First-principles data

## B3P2Sb [P-4m2, #115]
RPA@r2SCAN results
ΔHf: -0.14 eV/atom

## C5Si4Ti [I-4m2, #119]
BLYP results
remark: doubtful: it includes the strain energy of another functional's geometry
ΔHf: -0.25 eV/atom

## BaCaH2N2 [I41md, #109]
PET-OMAD-S (machine-learned potential) results
ΔHf: -0.69 eV/atom

## Au3S4TiTl [P-43m, #215]
PET-OMat-S (machine-learned potential) results
ΔHf: -0.44 eV/atom

## LaAgF4 [P4/mmm]
PET-MAD-S 1.6 (machine-learned potential) results
ΔHf: -3.35 eV/atom

## Ba2Zn4AlGaCd2 [Amm2]
AM05 results
remark: doubtful: it includes the strain energy of another functional's geometry
ΔHf: -0.17 eV/atom

## HfN2Y [R-3m, #166]
LDA results
ΔHf: -2.22 eV/atom

## NbPd10Ta [C2/m, #12]
PET-OMat-S (machine-learned potential) results
ΔHf: -0.39 eV/atom

## Eu4O4SSe [C2/m, #12]
SevenNet-l3i5 (machine-learned potential) results
ΔHf: -2.44 eV/atom

## AlC4Hf2Zr [Pmmm, #47]
r2SCAN+SOC results
ΔHf: -0.62 eV/atom

## Ag2AlTi [Fm-3m, #225]
mBEEF results
ΔHf: -0.17 eV/atom

## In2LuN5Sc2 [Imm2, #44]
r2SCAN+SOC results
remark: doubtful: it includes the strain energy of another functional's geometry
ΔHf: -1.24 eV/atom

## Al2N4SnZn [I-4, #82]
PBEsol results
ΔHf: -0.75 eV/atom

## CaO6PbSnSr [Pc, #7]
PBEsol results
ΔHf: -2.06 eV/atom

## Ag2In2Zr2TeSe5 [Pm]
r²SCAN results
ΔHf: -0.84 eV/atom

## GaIn2Nb3Ru6 [Immm, #71]
LDA results
remark: doubtful: it includes the strain energy of another functional's geometry
ΔHf: -0.32 eV/atom

## CuAgSn2N2O2 [Pm]
MACE-MPA-0 (machine-learned potential) results
ΔHf: -0.38 eV/atom

## Gd3In3Pd2Rh4 [Imm2, #44]
HSE06 results
ΔHf: -0.86 eV/atom

## Ca3Zn [P-6m2, #187]
r²SCAN results
ΔHf: -0.01 eV/atom

## HfS2 [Pca21, #29]
AM05 results
remark: doubtful: it includes the strain energy of another functional's geometry
ΔHf: -1.42 eV/atom

## MgGa2O4 [R3m]
SCAN+rVV10 results
ΔHf: -2.44 eV/atom

## AsBiCaMgSr [Cmc21, #36]
PET-OMAD-S (machine-learned potential) results
ΔHf: -0.94 eV/atom

## RuIrNiAl3 [P3m1]
SCAN results
ΔHf: -0.99 eV/atom

## WV2Si6 [C222]
LDA results
remark: doubtful: it includes the strain energy of another functional's geometry
ΔHf: -0.52 eV/atom